Calculations on the V_Al–O_N complex at the 180° (21-30) domain wall in wurtzite AlN (array of kinks spaced 2.5 cells apart on an IDB*, wall moves as the kinks move, defect of charge -2 with its members at (0.333, 0.667, 0) and (0.333, 0.667, -0.5) of the non-polar parent cell, wall area 82 Å²/defect) with r2SCAN+rVV10 yield a distance from O to its nearest bonded neighbor at the lowest-energy domain-wall site of 1.81 Å, a QTAIM (Bader) net charge of O at its lowest-energy position at the domain wall of -1.76 e, a shortest O bond length in the preferred domain of 1.81 Å and a Bader charge of O in its preferred domain of -1.76 e.